DFT results

- In1 Se1 Tl1, (100) film, slab thickness of about 11 Å, indexed in the ordered cell, Tl atoms nearest the surface replaced with Cs: hybrid DFT (HSE06) calculated smallest direct gap 0.706 eV
- ordered Ba0.5Sr0.5Te (P4/mmm), V(Ba)⁰, calculated in a cell of 32 atoms: DFT-PBEsol (remark: doubtful: the moment doesn't fit the electron count, so bands are partly filled on this k-mesh) calculated widest gap near the Fermi level 1.570 eV, calculated gap between filled and empty levels 0.000 eV
- La3 Sb4 Y1 (Cmmm), O(i)⁰, calculated in a cell of 32 atoms: DFT (r2SCAN) largest shift of a host atom 0.459 Å
- Nb4 Si3 Ta1 (C2/c), Ta(Nb)⁰, vs. pure elements, 32 atoms/cell: DFT-PBEsol formation energy 0.14 eV
- ordered In0.5Ga0.5Se0.75S0.25 (Fmm2): DFT (r2SCAN) (remark: doubtful: the cell and its end members may not have kept one structure) energy of mixing from InGaSe2 and InGaS2 in the I4/mcm structure 2.536 meV/atom
- Ti2GaC MAX phase, F(C), 1/8 substitution: vdW-DF3-opt2 density of states within about 0.4 eV of the Fermi level 0.432 states/eV per atom
- Cu2 O8 Sr5 (I4/mmm), N(i)⁰, calculated in a cell of 45 atoms: OFR2 (remark: doubtful) net spin moment of the cell 0.012 μB, largest spin moment on one atom 0.004 μB
- Ca4 Cu1 (Pm-3m): DFT (r2SCAN) (remark: doubtful) density of states within about 0.4 eV of the Fermi level 0.977 states/eV per atom
- Cu3 Ni5 Ru1 (Imm2): DFT (r2SCAN) density 9.575 g/cm³, mean distance to the nearest neighbour 2.473 Å, lattice constant a 3.574 Å, lattice constant b 7.536 Å, lattice constant c 7.538 Å, mean distance from Ni to its 12 nearest neighbours 2.513 Å
- K3 O14 V5 (P31m), Sn(V) (4-fold site), 1/10 substitution: hybrid DFT (HSE06) calculated widest gap near the Fermi level 2.497 eV, net spin moment of the cell 1 μB, largest spin moment on one atom 0.274 μB
- Pt1 Rh1 Ti1 Zn1 (100) (I-4m2), 4.0 Å thick film: r2SCAN+SOC work function 4.70 eV
- Bi1 S2 (C2/m), I(S) (site 4 of 4), 1/24 substitution: TASK net spin moment of the cell 1.004 μB, largest spin moment on one atom 0.402 μB
- ordered Sn0.375Ge0.625 (Cm), Al(Sn) (site 3 of 3), 1/12 substitution: hybrid DFT (HSE06) density of states within about 0.4 eV of the Fermi level 0.106 states/eV per atom
- Mn2 O8 W1 Zr1 (100) (Cmmm), 9.7 Å thick film: GAM (remark: not the ground state) work function 5.76 eV
- Hf3 Se8 Sn1 (P2/m), sheet, 1-layer-thick film: HISS electron affinity 5.72 eV
- ordered Mg0.5Cd0.5Se0.75Te0.25 (Cm), Cu(Cd) (next to 4 Se), 1/8 substitution: DFT (r2SCAN) (remark: doubtful: the moment doesn't fit the electron count, so bands are partly filled on this k-mesh) net spin moment of the cell 0.831 μB, largest spin moment on one atom 0.294 μB
- Mo1 O4 Sr1 (C2/c), Te(Mo), 1/4 substitution: DD-RSH-CAM calculated widest gap near the Fermi level 7.166 eV, calculated gap between filled and empty levels 7.166 eV
- C2 Hf1 S2 Sc3 (11-20) (P3m1), 6.8 Å thick film: DFT (r2SCAN) density of states within about 0.2 eV of the Fermi level 0.311 states/eV per atom
- Ge2Si3C3 (Pm), N substituting for C (site 1 of 3), 1 in 12: HISS density of states within about 0.4 eV of the Fermi level 0.139 states/eV per atom
- LaPd4Al2 (I4/mmm): vdW-DF2 density of states within about 0.4 eV of the Fermi level 0.440 states/eV per atom
- Mg1 Si1 Te4 Tl2 (100) (I-42m), 4.2 Å thick film: DFT (r2SCAN) surface energy 0.22 J/m²
- Bi1 In1 Mg1 (F-43m): DFT-PBEsol volume 28.7 Å³ per atom
- Lu2Ir2O7 (Fd-3m), P substituting for O (next to 4 Lu), 1 in 28: DFT (r2SCAN) lattice constant a 10.19 Å, mean distance from the doped site to its 4 nearest neighbours 2.484 Å, change in volume per atom 3.765 %
- L12 TiPt3 (Pm-3m): DFT-PBEsol density of states within about 0.4 eV of the Fermi level 0.758 states/eV per atom
- B2 Fe2 Pt1 (P4/mbm): DFT (r2SCAN) transverse speed of sound in a polycrystal 3.079 km/s, elastic Debye temperature 474.9 K
- ordered Sr0.5Ca0.5Si2 (I-4m2): optB86b-vdW (remark: doubtful: it includes the strain energy of another functional's geometry) formation energy -0.41 eV per atom
- CaAlSiO4F (C2/c): hybrid DFT (HSE06) hole mass (harmonic mean over directions) 2.801 m_e, shear modulus (Hill average) 83.20 GPa, Young's modulus (Hill average) 207.5 GPa, Poisson's ratio (Hill average) 0.247, longitudinal speed of sound in a polycrystal 8.511 km/s, transverse speed of sound in a polycrystal 4.933 km/s
- B1 Co1 (Cmcm): DFT-PBEsol density of states within about 0.4 eV of the Fermi level 0.457 states/eV per atom
- Be2 Mg1 P2 (P-3m1): GW (G₀W₀@PBEsol) calculated smallest direct gap 3.358 eV
- θ-Al2Cu (I4/mcm), V substituting for Cu, 25% V: LAK density of states within about 0.4 eV of the Fermi level 0.483 states/eV per atom
- YZr2N3 (I4/mmm): DFT (r2SCAN) volume 12.8 Å³ per atom
- Pt1 S1 (P4_2/m), Re(Pt) (site 2 of 3), 1/16 substitution: DFT-PBEsol calculated gap between filled and empty levels 0.000 eV